Computed values

Al diffusion along the Σ7 (321)[-111] symmetric tilt grain boundary in bcc Mo
functional: PBEsol
remark: the same calculation in r2SCAN missed its lab check
migration barrier of the Al_Mo–V_Mo complex in the [-111] direction: 1.36 eV
migration barrier of the Al_Mo–V_Mo complex in the [1-45] direction: 1.93 eV
diffusion barrier of the Al interstitial or interstitialcy along [-111]: 0.35 eV
diffusion barrier of the Al interstitial or interstitialcy along [1-45]: 3.19 eV